Simulation summary

DFT-r2SCAN run on Hf5Tl2B8 [R-3m] finished: K0 = 167 GPa
r2SCAN+rVV10 run on TeSe3O [P1, triclinic] finished: K0 = 15 GPa
DFT-r2SCAN run on Rh5Cd2SiB2 [P4/mbm, tetragonal] finished: K0 = 225 GPa
r2SCAN+rVV10 run on GdIn17As6Se36 [P1, triclinic] finished: K0 = 25 GPa
r2SCAN+rVV10 run on Cs3Na2CuAs2 [P63/mmc, hexagonal] finished: K0 = 19 GPa
DFT-r2SCAN run on KLaBiScO6 [Pc] finished: K0 = 139 GPa
DFT-r2SCAN run on Fe4NiSn4 [C2/m, monoclinic] finished: K0 = 77 GPa
r2SCAN+rVV10 run on ordered ZnSe0.125S0.875 [Pmn21, orthorhombic] finished: K0 = 79 GPa
DFT-r2SCAN run on Fe7Ni2 [P-3m1, trigonal] finished: K0 = 186 GPa
DFT-r2SCAN run on MnCo2Sn3 [Cmmm, orthorhombic] finished: K0 = 98 GPa
DFT-r2SCAN run on CaY2ScAl3HfO12 [Ibca, orthorhombic] finished: K0 = 161 GPa
DFT-PBEsol run on ordered Ta0.5Nb0.5C [P4/nmm, tetragonal] finished: K0 = 334 GPa